gaseous GeMe2(NH2)2, name: diaminodimethylgermane by G0W0@ωB97X-D3(BJ)//ωB97X-D3(BJ) -> ionization energy of occupied level 7, counted from the highest, degenerate levels grouped 14.4 eV, ionization energy of occupied level 8, counted from the highest, degenerate levels grouped 14.7 eV, ionization energy of occupied level 9, counted from the highest, degenerate levels grouped 16.1 eV, ionization energy of occupied level 10, counted from the highest, degenerate levels grouped 17.0 eV